Computed values

When intermetallic Mg₃RhPt₂ [P-3m1] is calculated with r2SCAN meta-GGA, the electrons per atom (filled shells, Rh 4d) is 8.9, the band centre from the Fermi level (filled shells, Rh 4d) is -1.89 eV, the electrons per atom (filled shells, Pt 5d) is 9.4 and the band centre from the Fermi level (filled shells, Pt 5d) is -3.26 eV.
When Ag6SeS2 [C2/m] is calculated with r2SCAN meta-GGA, the mean Bader basin volume (Ag) is 21.2 Å³, the mean Bader basin volume (Se) is 27.8 Å³ and the mean Bader basin volume (S) is 26.5 Å³.
We ran r2SCAN+rVV10 on rock-salt tin monotelluride and found that its interband ε2 (3 eV) is 14 and its interband ε2 (5 eV) is 1.9.
We ran r2SCAN+U+rVV10 on rubidium potassium chromium bromide (Rb₃K₃CrBr₈) [C2/m] and found that its mean Bader basin volume (Rb) is 28.8 Å³, its mean Bader basin volume (K) is 22.0 Å³, its mean Bader basin volume (Cr) is 13.5 Å³ and its mean Bader basin volume (Br) is 43.3 Å³.